First-principles data

Compound, Symmetry, Theory, Remark, Electron band mass [m_0]
monoclinic Zn3HgS3Se, "Pm, No. 6", vdW-DF3-opt2, -, 0.09
tetragonal In2GaAlS4, "I-4, No. 82", LDA, -, 0.32
Bi2In2STe5, R3m, HSE06, -, 0.24
BeZnSi2SbP3, P1, HSE06, doubtful, 0.36
Ba3MoO6, C2/m, PBEsol, -, 0.81
Be2Al2Si2P3N3, P1, PBEsol, -, 0.44
Lu2CN2O2, P63/mmc, PBEsol, -, 0.62
tetragonal K3InBr4, "I4/mmm, No. 139", r²SCAN, -, 0.42
tetragonal RbLi2CuS2, "I4/mmm, No. 139", optB88-vdW, -, 0.45
GeSi9, Imm2, MS-B86bl, -, 0.28
rhombohedral CdPbTe2, "R3m, No. 160", vdW-DF2, -, 0.18
tetragonal SnBiO2I, "I4mm, No. 107", HSE06, -, 0.26
Sr2WMoO8, I-4, r²SCAN, doubtful, 3.20
monoclinic Pb3ZnSTe2Se, "Pm, No. 6", r²SCAN, -, 0.28
rhombohedral CaMgTl2Cl6, "R-3, No. 148", r²SCAN+rVV10+SOC, -, 0.82
orthorhombic Ca4AlGa3O10, "Fmm2, No. 42", PBEsol, -, 0.33
monoclinic BaSe2Te, "Cc, No. 9", HSE06, doubtful: it relaxed to a cell whose proportions differ from the given one's by over 8%, 0.54
BeCu2Br2Cl2, Fmm2, LDA, -, 0.30
rhombohedral MgBi2ZrO6, "R-3, No. 148", PBEsol, -, 0.50
orthorhombic MgHgZnS3, "Imm2, No. 44", PBEsol+D3, -, 0.14
trigonal InSnGaF6, "P3, No. 143", LDA, -, 0.60
Pb5S4Se, R-3m, r²SCAN, doubtful, 0.17
monoclinic LiHgBr3, "C2/m, No. 12", HSE06+D3(BJ), -, 0.38
cubic HgMg3Se4, "P-43m, No. 215", optB86b-vdW, -, 0.14
BaSrZnSeO6, F-43m, sX-LDA, -, 0.26
orthorhombic CdMg4S2Se3, "Imm2, No. 44", HSE06, -, 0.22
Ba4Li3AgAs4, Imm2, r²SCAN, doubtful, 0.40
monoclinic YIn5O9, "Cm, No. 8", r²SCAN, -, 0.23
Mg3Hg2O5, R-3m, PBEsol, -, 0.17
BiAlTe3, P21/m, MVS, -, 0.56
orthorhombic GaAl2BAs4, "Amm2, No. 38", LAK, -, 0.21
orthorhombic BaSrCa2O4, "Cmmm, No. 65", r²SCAN, doubtful, 0.57